Simulation summary

NbW3 (space group Cmmm) (-1.5% biaxial strain in the (001) plane) was studied in DFT (PBEsol), where its volume equals 15.8 Å³ per atom.
Within DFT (PBE), Ge15C (space group Amm2, orthorhombic) is found to have a volume of 22.2 Å³ per atom.
IrCuAl6 (space group P-6m2) (at 2.5 GPa) was studied in LAK, where its volume equals 15.1 Å³ per atom.
Within rigid-ion Morse (force field), TiSi2O6 (space group C2) is found to have a volume of 14.4 Å³ per atom.
C14 ScOs2 (uniaxial strain ε = +0.5% along [1-100]) was studied in DFT (PBE), where its volume equals 16.8 Å³ per atom.
Within r2SCAN meta-GGA, CdZnO2 (space group P-4m2, tetragonal) is found to have a volume of 13.9 Å³ per atom.
Bi2Os2O7 pyrochlore was studied in r2SCAN meta-GGA, where its volume equals 12.7 Å³ per atom.
Within DFT (PBEsol), Sc2GaAl3N6 (space group Cm, monoclinic) is found to have a volume of 9.5 Å³ per atom.
Ta2CS (space group Amm2, orthorhombic) ((001) in-plane biaxial strain of +0.8%) was studied in DFT (PBEsol), where its volume equals 14.3 Å³ per atom.
Within DFT (PBE), Pd2Cu2InGa (space group P-6m2, hexagonal) is found to have a volume of 15.1 Å³ per atom.
Within DFT (PBEsol), AgCrSSe (space group R3m) is found to have a volume of 18.9 Å³ per atom.
Within rev-vdW-DF2, AlB3N3P (space group Imm2, orthorhombic) is found to have a volume of 11.4 Å³ per atom.